With HSE06@PBE, we obtain for zinc-blende SnC(110) surface [F-43m] (d_slab = 5.4 Å, hydrogen termination) a calculated band gap of 3.1 eV.
With PBEsol, we obtain for the (11-20) surface of LuScPCl [R3m] (7.6 Å film) a calculated band gap of 0.0 eV.
Calculations on alpha-quartz GeO2(0001) surface (9.6-Å-thick slab) with HSE06 yield a calculated band gap of 5.1 eV. Experiment gives bulk GeO2 (hexagonal, quartz type, P3121) a band gap of 6.6 eV.
With HSE06@PBE, we obtain for ZrO2(100) surface [P42/nmc] (3.6-Å-thick slab) a calculated band gap of 5.4 eV. Measurements on bulk ZrO2 (tetragonal, P42/nmc) find a band gap of 5.8 eV.